As3CsMg4 [P4/mmm] was studied in PET-OMAD-S (machine-learned potential) (remark: without LO-TO splitting), where its ω_max(Γ) equals 299 1/cm. AgCl6CsSn [P312] (sheared by +2.25% between the [11-20] and [1-100] axes) was studied in AM05, where its calculated direct gap E_g,dir equals 1.891 eV. Within PBEsol, Ba2BrSb [R-3m] (remark: without LO-TO splitting) is found to have an ω_max(Γ) of 112 1/cm. LiLu2O6Ru [P21/c] was studied in SOGGA, where its maximum spin magnetic moment on a single atom equals 1.915 μB.